DFT results

| crystal | symmetry | theory | shear modulus [GPa] | Young's modulus [GPa] |
|---|---|---|---|---|
| CsCrN₂ | Fd3̄m, cubic | r2SCAN | 52 | 135 |